Computed values

With r2SCAN+rVV10, we obtain for Al3B3N4As2 (P3m1) (-0.5% biaxial strain in the (0001) plane) a unit-cell parameter a of 2.935 Å, a c of 17.99 Å, a crystallographic density D_x of 3.951 g cm⁻³, a mean nearest-neighbour distance of 1.761 Å, a minimum distance from As to its nearest neighbors of 1.941 Å and a distance from arsenic to the furthest atom in its first coordination sphere of 2.021 Å.